a-InGaZnO4 obtained at a quenching rate of 3 K ps⁻¹, O atom (bonded to 2 Ga and 1 Zn; 2.69 Å from the defect) at interstitial H (charge -1; as a hydroxyl; nearest metals Ga at 2.4 Å, Zn at 2.5 Å, Zn at 2.6 Å, In at 2.7 Å and In at 2.8 Å)
functional: DFT-r2SCAN
remark: such values missed their lab check; a learned potential made the glass; metals trap two of the electrons, and in HSE06 such forms are almost never as stable as charge +1; includes a lasting rearrangement of the glass
¹⁷O QCC (C_Q): 5.42 MHz
asymmetry parameter of the nuclear quadrupole interaction: 0.77